DFT results

GGA-PBEsol predicts that calcium platinum silicide (CaPt3Si2) (P6/mmm) (on the lattice of CaNi3Si2) has a K0 of 413 GPa.
GGA-PBEsol predicts that In5PBi4 (I-4) (at 3 GPa) has a theoretical Eg of 0.00 eV.
rev-vdW-DF2 predicts that the Hf-Pt-Al compound Hf6PtAl2 (P-62m) (+1.6% uniaxial strain along [1-100], other dimensions held) has a mean density of states in a window of roughly ±0.2 eV centred on EF of 0.886 states/eV per atom.
PBEsol+U+D3(BJ) predicts that elpasolite cesium sodium scandium chloride has a K0 of 27 GPa.
AM05 predicts that ordered NaIn0.5Ga0.5Se2 (I-4) has a V/N of 28.8 Å3/atom.
r²SCAN gives the Co-Pd-Au-Sn compound CoPd3Au2Sn8 (Pm) a V/N of 21.3 Å3/atom.
SevenNet-l3i5 (machine-learned potential) predicts that In2SSe2 (R3m) (remark: doubtful: it includes the strain energy of another functional's geometry) has an E_f of -0.48 eV per atom.
PET-MAD-S 1.6 (machine-learned potential) gives Sr6AsP2At3 (C2/m) a V/N of 37.2 Å3/atom.
BEEF-vdW predicts that zirconium antimonide (Zr3Sb) (I-4) has a theoretical Eg of 0.00 eV.
r²SCAN predicts that NaLiAuF6 (P-31c) (remark: doubtful: the average over energy may be far from the value at the Fermi level itself, and can even change the other way) has a mean density of states in a window of roughly ±0.4 eV centred on EF of 0.612 states/eV per atom.
GGA-PBEsol predicts that titanium sulfide (Ti3S) (P6322) has a mass density of 4.402 g cm⁻³, a mean nearest-neighbor separation of 2.282 Å, a length of lattice vector a of 5.393 Å, a c-axis length of 5.261 Å and a mean bond length between the Ti site and its 2 nearest neighbours of 2.282 Å.
PET-MAD-S 1.6 (machine-learned potential) predicts that Zn4S2SeTe (P3m1) (remark: without LO-TO splitting) has an ω_max(Γ) of 334 cm^-1.